Computed values

1. BaSrSnTiO6 in Pmm2: DFT (PBE) (remark: doubtful: the cell and its end members may not have kept one structure) energy of mixing from Ba2SnTiO6 and Sr2SnTiO6 in the P4mm structure 3.868 meV/atom